First-principles data

## O vacancy near the interface of HfO2/SiO2 on Si(001) (model 2), 4.6 Å inside the amorphous HfO2 layer from interface 3 (second SiO2/HfO2 boundary), 3 Hf neighbours bonded
HISS results
remark: one site in one model; shallow levels aren't counted; a lower structure may be missing
thermodynamically stable charge state across the entire band gap of Si: 2 e

## N substituting for the Si atom at a dangling-bond site (three Si back bonds) near the SiO2/Si(001) interface, Si side of interface 2, d = 0.8 Å
DFT (r2SCAN) results
remark: one site in one model; shallow levels aren't counted
thermodynamically stable charge state across the entire band gap of Si: 0.00 e